Crystal & Symmetry & System & Functional & Remark & Result & measured \\
\hline
triclinic Ag2CuPO4 & No. 1 & +1.6% [001] uniaxial strain & SevenNet-l3i5 (machine-learned potential) & - & volume 13.5 Å³ per atom & - \\
tetragonal FePt4PdP & No. 123 & - & PBEsol & - & lattice constant a 3.886 Å; lattice constant c 6.770 Å; density 15.81 g/cm³; mean distance to the nearest neighbour 2.515 Å & - \\
orthorhombic Cr2TaMoC4 & No. 25 & -0.75% [010] uniaxial strain & r²SCAN & - & longest distance from Ta to its first shell of neighbours 2.232 Å; mean transverse strain 0.174 % & - \\
tetragonal Sc4Ru3Pd & No. 139 & - & revTPSS & doubtful: it includes the strain energy of another functional's geometry & energy relative to the P4/mmm order 0.601 meV/atom & - \\
Nb4Mn4Ru4Al3Ga & P-43m & - & revTPSS & - & density of states within about 0.4 eV of the Fermi level 0.790 states/eV per atom; spin polarisation near the Fermi level -76.02 %; largest spin moment on one atom 1.040 μB & - \\
trigonal SrCa3Cu4 & No. 156 & - & HSE06 & - & density of states within about 0.2 eV of the Fermi level 0.428 states/eV per atom & - \\
hexagonal ZrIrAl & No. 189 & - & r²SCAN & - & density of states within about 0.2 eV of the Fermi level 0.510 states/eV per atom & - \\
orthorhombic HfZr2TiN4 & No. 69 & - & r²SCAN+SOC & doubtful: it includes the strain energy of another functional's geometry & energy relative to the Pmmm order -9.805 meV/atom & - \\
cubic Hf2CrMn & No. 225 & -2% [111] uniaxial strain & HSE06 & - & density of states within about 0.2 eV of the Fermi level 0.286 states/eV per atom; spin polarisation near the Fermi level -65.58 %; largest spin moment on one atom 3.196 μB & - \\
triclinic C17H22O5S & No. 1 & - & rVV10 & - & calculated smallest direct gap 3.084 eV & - \\
CsIF6 & R-3 & - & DD-r²SCANH & - & calculated band gap 7.87 eV & - \\
Rb3TeO3F3 & R3 & - & r²SCAN & - & shear modulus (Hill average) 14.28 GPa; Young's modulus (Hill average) 37.80 GPa; elastic constant C11 58.27 GPa; elastic constant C12 31.96 GPa; elastic constant C13 26.26 GPa & - \\
hexagonal MnPdP & No. 189 & magnetic moments in a 120° arrangement & PBEsol & - & density of states within about 0.2 eV of the Fermi level 0.611 states/eV per atom; largest spin moment on one atom 2.946 μB; energy relative to the parallel start 27.21 meV per Mn atom & - \\
rhombohedral AlBSb2 & No. 160 & - & PBEsol & - & calculated band gap 0.00 eV & - \\
orthorhombic AgInTe2 & No. 33 & - & HSE06 & - & onset of strong absorption (10 per μm) 2.226 eV; reflectance at 589 nm 29.30 %; refractive index at 589 nm 3.321; extinction coefficient at 589 nm 0.344; refractive index at 193 nm 1.708; extinction coefficient at 193 nm 2.216 & AgInTe2 (chalcopyrite, I-42d): refractive index = 3.4 \\
orthorhombic TiNiSi & - & ε = +2% along [100], all other strain components zero & OFR2 & - & density of states within about 0.4 eV of the Fermi level 0.532 states/eV per atom & - \\